Calculations on rhombohedral Zn<sub>3</sub>Mg<sub>5</sub>O<sub>8</sub> (R3m, #160) (+0.5% equibiaxial strain in (0001)) with DFT-PBE yield an E<sub>strain</sub> of 0.448 meV per atom and a mean biaxial stress (tension positive) of 1.747 GPa. With DFT (LDA), we obtain for monoclinic lithium vanadium disulfide (C2/m, #12) a total magnetic moment per atom of 0.0 μ_B/atom.